Calculated properties

1. PtSeTe (P3m1, #156), +1% [1-100] uniaxial strain: PBE+D3(BJ) density of states within about 0.2 eV of the Fermi level 0.337 states/eV per atom, mean Fermi velocity 5.413 10⁵ m/s, energy relative to the unstrained cell 0.761 meV/atom, uniaxial stress, positive in tension 1.164 GPa
2. Se4VW, nanosheet: r2SCAN+rVV10 density of states within about 0.2 eV of the Fermi level 0.333 states/eV per atom, spin polarisation near the Fermi level -28.84 %, largest spin moment on one atom 0.949 μB
3. AuLaSb2 (P4/nmm, #129): PBE density of states within about 0.2 eV of the Fermi level 0.297 states/eV per atom
4. molybdenum mononitride (P63/mmc, #194), biaxially strained by -0.8% in the (0001) plane: r2SCAN density of states within about 0.2 eV of the Fermi level 0.359 states/eV per atom, energy relative to the unstrained cell 2.878 meV/atom, mean in-plane stress, positive in tension -5.937 GPa
5. Ge5Sn3 (P3m1, #156), +1.5% [11-20] uniaxial strain: r2SCAN density of states within about 0.2 eV of the Fermi level 0.117 states/eV per atom
6. CdF6Si (P4/mmm, #123): r2SCAN density of states within about 0.2 eV of the Fermi level 0.063 states/eV per atom
7. half-Heusler NiSbTi: AM05 density of states within about 0.2 eV of the Fermi level 1.227 states/eV per atom, mean Fermi velocity 2.299 10⁵ m/s
8. PtPd2NiSi4 (Pm): revPBE density of states within about 0.2 eV of the Fermi level 0.263 states/eV per atom